DFT results

## LiV$_{2}$O$_{5}$F [Cm]
DFT (r2SCAN) results
high-frequency relative permittivity: 4.93

## ordered SrI$_{0.5}$Cl$_{1.5}$ [Pn-3m]
DFT (r2SCAN) results
high-frequency relative permittivity: 3.01

## Be$_{2}$B$_{3}$P$_{7}$O$_{24}$ [P2]
DFT (r2SCAN) results
high-frequency relative permittivity: 2.51

## CsSbF$_{6}$ [R-3]
DFT (r2SCAN) results
high-frequency relative permittivity: 2.03
min ω$_{opt}$(Γ): 68 cm^-1
highest zone-centre phonon wavenumber with the longitudinal-optical (LO) correction: 674 cm^-1

## Tl$_{2}$ZnF$_{4}$ [I4/mmm]
DFT (r2SCAN) results
high-frequency relative permittivity: 3.40
minimum optical vibrational frequency: 35 cm^-1
highest zone-centre phonon wavenumber with the longitudinal-optical (LO) correction: 420 cm^-1

## Al$_{2}$VO$_{4}$(PO$_{4}$) [P-4]
DFT (r2SCAN) results
high-frequency relative permittivity: 2.33
min ω$_{opt}$(Γ): 13 cm^-1
highest zone-centre phonon wavenumber with the longitudinal-optical (LO) correction: 1213 cm^-1

## Cs14Zr7AsF39 [P3]
DFT (r2SCAN) results
high-frequency relative permittivity: 2.55
minimum optical vibrational frequency: 23 cm^-1
highest zone-centre phonon wavenumber with the longitudinal-optical (LO) correction: 567 cm^-1
max. principal BEC of Zr: 11.30 e
greatest of the three principal refractive indices: 1.71

## NdTiNbO6 [P21/c]
DFT (r2SCAN) results
high-frequency relative permittivity: 5.39
min ω$_{opt}$(Γ): 46 cm^-1
highest zone-centre phonon wavenumber with the longitudinal-optical (LO) correction: 859 cm^-1
average frequency of the IR-active modes: 115 cm^-1

## Nd$_{4}$Ti$_{3}$O$_{12}$ [R-3]
DFT (r2SCAN) results
high-frequency relative permittivity: 5.45
min ω$_{opt}$(Γ): 78 cm^-1
highest zone-centre phonon wavenumber with the longitudinal-optical (LO) correction: 767 cm^-1
average frequency of the IR-active modes: 116 cm^-1

## Ra$_{3}$BaI$_{8}$ [Pm-3m]
DFT (r2SCAN) results
high-frequency relative permittivity: 3.49

## LiTcO$_{4}$ [Fd-3m]
DFT (r2SCAN) results
high-frequency relative permittivity: 2.87
minimum optical vibrational frequency: 95 cm^-1
highest zone-centre phonon wavenumber with the longitudinal-optical (LO) correction: 993 cm^-1
ν(Li) for oscillation in unison with its own images: 316 cm^-1

## TlAgSe [Cmce]
DFT (r2SCAN) results
high-frequency relative permittivity: 12.78

## K2Te3 [Pnma]
DFT (r2SCAN) results
high-frequency relative permittivity: 7.94
min ω$_{opt}$(Γ): 27 cm^-1
highest zone-centre phonon wavenumber with the longitudinal-optical (LO) correction: 159 cm^-1

## LiF [Fm-3m]
DFT (r2SCAN) results
high-frequency relative permittivity: 2.00
measured: electronic permittivity 1.91

## Na$_{2}$LiNb$_{3}$O$_{9}$ [P3c1]
DFT (r2SCAN) results
high-frequency relative permittivity: 4.76
min ω$_{opt}$(Γ): 78 cm^-1
highest zone-centre phonon wavenumber with the longitudinal-optical (LO) correction: 912 cm^-1
average frequency of the IR-active modes: 171 cm^-1

## Na4WO5 [P-1]
DFT (r2SCAN) results
high-frequency relative permittivity: 3.18
min ω$_{opt}$(Γ): 57 cm^-1
highest zone-centre phonon wavenumber with the longitudinal-optical (LO) correction: 795 cm^-1
average frequency of the IR-active modes: 118 cm^-1

## Ba$_{4}$OI$_{6}$ [P6$_{3}$mc]
DFT (r2SCAN) results
high-frequency relative permittivity: 3.84

## ordered K$_{0.5}$Na$_{0.5}$BO$_{2}$ [R3]
DFT (r2SCAN) results
high-frequency relative permittivity: 2.34
minimum optical vibrational frequency: 68 cm^-1
highest zone-centre phonon wavenumber with the longitudinal-optical (LO) correction: 1560 cm^-1
polar coupling factor 1/ε(∞) − 1/ε(0): 0.282

## CdAl2SiAs4 [I-42m]
DFT (r2SCAN) results
high-frequency relative permittivity: 9.58

## SnGeS$_{3}$ [Cc]
DFT (r2SCAN) results
high-frequency relative permittivity: 6.05

## orthorhombic perovskite CaHfO$_{3}$
DFT (r2SCAN) results
high-frequency relative permittivity: 4.09
min ω$_{opt}$(Γ): 86 cm^-1
highest zone-centre phonon wavenumber with the longitudinal-optical (LO) correction: 794 cm^-1

## Y2WO6 [P212121]
DFT (r2SCAN) results
high-frequency relative permittivity: 4.28
minimum optical vibrational frequency: 35 cm^-1
highest zone-centre phonon wavenumber with the longitudinal-optical (LO) correction: 842 cm^-1

## monoclinic AlNbO$_{4}$
DFT (r2SCAN) results
high-frequency relative permittivity: 3.90

## Ca$_{3}$(SeO$_{3}$)$_{2}$Cl$_{2}$ [C2/m]
DFT (r2SCAN) results
high-frequency relative permittivity: 2.91
min ω$_{opt}$(Γ): 18 cm^-1
highest zone-centre phonon wavenumber with the longitudinal-optical (LO) correction: 835 cm^-1
ω$_{min}$ of the polar optical modes: 104 cm^-1
static birefringence: 0.49

## monoclinic NaSbS2 [C2/c]
DFT (r2SCAN) results
high-frequency relative permittivity: 6.87
min ω$_{opt}$(Γ): 57 cm^-1
highest zone-centre phonon wavenumber with the longitudinal-optical (LO) correction: 341 cm^-1
average frequency of the IR-active modes: 100 cm^-1

## Mg$_{3}$N$_{2}$ [P-3m1]
DFT (r2SCAN) results
high-frequency relative permittivity: 5.01
minimum optical vibrational frequency: 207 cm^-1
highest zone-centre phonon wavenumber with the longitudinal-optical (LO) correction: 720 cm^-1

## Ba$_{2}$ThTiO$_{6}$ [R-3]
DFT (r2SCAN) results
high-frequency relative permittivity: 4.74
min ω$_{opt}$(Γ): 26 cm^-1
highest zone-centre phonon wavenumber with the longitudinal-optical (LO) correction: 759 cm^-1
average frequency of the IR-active modes: 139 cm^-1

## Na2Al2O(BO3)2 [P-31c]
DFT (r2SCAN) results
high-frequency relative permittivity: 2.39
minimum optical vibrational frequency: -68 cm^-1
highest zone-centre phonon wavenumber with the longitudinal-optical (LO) correction: 1413 cm^-1

## CsPbClF$_{2}$ [P4mm]
DFT (r2SCAN) results
high-frequency relative permittivity: 3.00

## Li2O12RbRe3 [R-3]
DFT (r2SCAN) results
high-frequency relative permittivity: 2.53
min ω$_{opt}$(Γ): 10 cm^-1
highest zone-centre phonon wavenumber with the longitudinal-optical (LO) correction: 1021 cm^-1

## KSn$_{2}$SbTe$_{4}$ [C2/m]
DFT (r2SCAN) results
high-frequency relative permittivity: 21.26

## KIO$_{3}$ [Cm]
DFT (r2SCAN) results
high-frequency relative permittivity: 3.27
min ω$_{opt}$(Γ): 21 cm^-1
highest zone-centre phonon wavenumber with the longitudinal-optical (LO) correction: 818 cm^-1
average frequency of the IR-active modes: 45 cm^-1